Simulation summary

We ran DFT-HSE06 on Ag on the Ga site (AgGa) in zinc-blende gallium phosphide (total magnetization (μB): 1 for q = -1, 0 for q = -2) (remark: such barriers missed their lab check, and real ones can be far lower) and found that its Marcus capture barrier (hole capture at charge -2) is 0.91 eV.